Computed values

HLE16 gives Bi2OTe2 [C2/m] (remark: doubtful) a mean electronic dielectric constant ε∞ of 11.24 and a mean long-wavelength refractive index of 3.353. sX-LDA predicts that NaGeO6I [P312] (-2% biaxial strain in the (0001) plane) has a calculated band-gap energy of 5.7 eV. DFT (PBEsol) predicts that Ti₆NbAlC₄ [P6̄m2] (remark: without LO-TO splitting) has a maximum zone-center phonon frequency (no LO-TO splitting) of 674 1/cm. EV93 predicts that Li₂AgPSe₂S₂ [Fmm2] (remark: doubtful) has an average electron effective mass of 0.62 mₑ. DFT (PBEsol) predicts that LaCuO₃ [R3̄c] ((101̄0)-plane biaxial strain: -1.5%, cell clamped out of plane) has a lowest optical phonon frequency at Γ (imaginary shown as negative) of 70.99 1/cm. DFT-LDA gives Ca₂Au₂Ga [C2/m] a calculated band-gap energy of 0.0 eV. HSE06 hybrid DFT gives In₃BNP₃ [Cm] a cell volume per atom of 19 Å^3/atom. r2SCAN meta-GGA predicts that RbPtO₆Cl [P312] (uniaxial strain ε = +1% along [0001]) has a calculated direct gap Eg,dir of 2.276 eV.